Computed values

Formula & Symmetry & System & Method & Result & experimental value \\
\hline
Mn$_4$FeGa & No. 12 & - & r2SCAN & volumetric mass density 7.17 g/cc; E$_{compound}$ − E$_{competing}$ phases 4 meV/atom; E$_{coh}$ per atom 3.51 eV/atom; N(E$_F$) 0.40 per eV per atom & - \\
Ba$_2$CoTeO$_6$ & No. 12 & - & r²SCAN+U & volumetric mass density 6.63 g/cc; E$_{compound}$ − E$_{competing}$ phases -52 meV/atom & - \\
HfAg & No. 129 & - & r2SCAN & volumetric mass density 12.36 g/cc; E$_{compound}$ − E$_{competing}$ phases -32 meV/atom; E$_{coh}$ per atom 4.76 eV/atom; N(E$_F$) 0.53 per eV per atom & - \\
Ca$_{24}$Mg$_7$ScO$_{32}$ & No. 69 & - & r²SCAN0 & volumetric mass density 3.49 g/cc; E$_{compound}$ − E$_{competing}$ phases 109 meV/atom & - \\
L12 Pt$_3$Cd & - & - & r2SCAN & volumetric mass density 18.05 g/cc; E$_{compound}$ − E$_{competing}$ phases -8 meV/atom; E$_{coh}$ per atom 4.77 eV/atom; N(E$_F$) 0.99 per eV per atom & - \\
AgAl$_{16}$Ti$_7$O$_{40}$ & No. 42 & - & r2SCAN & volumetric mass density 3.84 g/cc; E$_{compound}$ − E$_{competing}$ phases 58 meV/atom; E$_{coh}$ per atom 6.34 eV/atom & - \\
magnesium orthoarsenate & No. 166 & - & r2SCAN & volumetric mass density 4.22 g/cc; E$_{compound}$ − E$_{competing}$ phases 39 meV/atom; E$_{coh}$ per atom 4.78 eV/atom & - \\
zircon-type NbBO$_4$ & - & - & r²SCAN+rVV10 & volumetric mass density 5.26 g/cc; E$_{compound}$ − E$_{competing}$ phases -73 meV/atom; E$_{coh}$ per atom 6.94 eV/atom & density 5.27 g/cm³ (zircon type, X-ray density) \\
anti-Ruddlesden-Popper Ca$_4$P$_2$O & - & - & r2SCAN & volumetric mass density 2.62 g/cc; E$_{compound}$ − E$_{competing}$ phases -34 meV/atom; E$_{coh}$ per atom 4.48 eV/atom & - \\
CePtZn & No. 62 & - & r2SCAN & volumetric mass density 10.77 g/cc; E$_{compound}$ − E$_{competing}$ phases -47 meV/atom; E$_{coh}$ per atom 4.65 eV/atom; N(E$_F$) 1.42 per eV per atom & - \\
YPt$_2$Ge & No. 62 & - & r²SCAN+rVV10 & volumetric mass density 12.69 g/cc; E$_{compound}$ − E$_{competing}$ phases -20 meV/atom; E$_{coh}$ per atom 6.24 eV/atom; N(E$_F$) 0.34 per eV per atom & - \\
LiAgTiF$_6$ & No. 163 & - & r²SCAN+rVV10 & volumetric mass density 3.97 g/cc; E$_{compound}$ − E$_{competing}$ phases 16 meV/atom; E$_{coh}$ per atom 4.73 eV/atom & - \\
V15W & Pm-3m & no spin & r2SCAN & volumetric mass density 7.32 g/cc; E$_{coh}$ per atom 4.89 eV/atom; N(E$_F$) 1.594 per eV per atom & - \\
RhAu$_8$ & No. 139 & - & r²SCAN+rVV10 & volumetric mass density 18.44 g/cc; E$_{compound}$ − E$_{competing}$ phases 56 meV/atom; E$_{coh}$ per atom 3.98 eV/atom; N(E$_F$) 0.50 per eV per atom & - \\
Sc$_3$MgRu$_2$ & No. 123 & - & r2SCAN & volumetric mass density 5.30 g/cc; E$_{compound}$ − E$_{competing}$ phases -7 meV/atom; E$_{coh}$ per atom 4.88 eV/atom; N(E$_F$) 0.60 per eV per atom & - \\
CaNi$_4$O$_8$ & No. 166 & - & r²SCAN+U & volumetric mass density 4.32 g/cc; E$_{compound}$ − E$_{competing}$ phases 24 meV/atom & - \\
KZnAs & P63/mmc & - & r2SCAN & volumetric mass density 3.79 g/cc; E$_{compound}$ − E$_{competing}$ phases -104 meV/atom; E$_{coh}$ per atom 2.33 eV/atom & - \\
Cr$_3$Rh$_7$ & No. 12 & - & r2SCAN & volumetric mass density 10.72 g/cc; E$_{compound}$ − E$_{competing}$ phases 11 meV/atom; E$_{coh}$ per atom 5.00 eV/atom; N(E$_F$) 0.90 per eV per atom & - \\
PrNiRh & No. 74 & - & r2SCAN & volumetric mass density 9.65 g/cc; E$_{compound}$ − E$_{competing}$ phases 17 meV/atom; N(E$_F$) 0.72 per eV per atom & - \\
tungsten & No. 229 & no spin & r2SCAN & volumetric mass density 19.19 g/cc; E$_{coh}$ per atom 7.97 eV/atom; N(E$_F$) 0.375 per eV per atom & W (Im-3m): cohesive energy 851 kJ/mol (atomisation enthalpy); W (cubic, Im-3m): density 19.3 g/cm³ \\
Ag1 N1 Y3 & Pm-3m & - & r2SCAN & volumetric mass density 5.86 g/cc; E$_{compound}$ − E$_{competing}$ phases 70 meV/atom; E$_{coh}$ per atom 4.86 eV/atom; N(E$_F$) 0.63 per eV per atom & - \\
silicon monotelluride & No. 12 & - & r²SCAN+rVV10 & volumetric mass density 4.16 g/cc; E$_{compound}$ − E$_{competing}$ phases 118 meV/atom; E$_{coh}$ per atom 3.62 eV/atom; N(E$_F$) 0.11 per eV per atom & - \\
Sc$_5$Pt$_2$Sb & No. 140 & - & r2SCAN & volumetric mass density 7.25 g/cc; E$_{compound}$ − E$_{competing}$ phases 24 meV/atom; E$_{coh}$ per atom 5.30 eV/atom; N(E$_F$) 0.65 per eV per atom & - \\
AgAlSiSe$_4$ & No. 82 & - & r²SCAN+rVV10 & volumetric mass density 4.70 g/cc; E$_{compound}$ − E$_{competing}$ phases -2 meV/atom; E$_{coh}$ per atom 3.84 eV/atom & - \\